Crystal	Case	Theory	Remark	Equilibrium trap charge state with the Fermi level at E$_{v}$ of GaN [e]	Equilibrium charge state with E$_{F}$ at the conduction band edge of GaN [e]
single aluminum vacancy near the interface of fully strained Al$_{0.25}$Ga$_{0.75}$N on (0001)-oriented GaN	distance 1.6 Å into the Al$_{0.25}$Ga$_{0.75}$N from interface 1, Ga-face GaN(0001) against Al$_{0.25}$Ga$_{0.75}$N, site coordinated by 4 N	r²SCAN	one site in one model; shallow levels aren't counted; the defect moves or rebonds away from this site	3	-3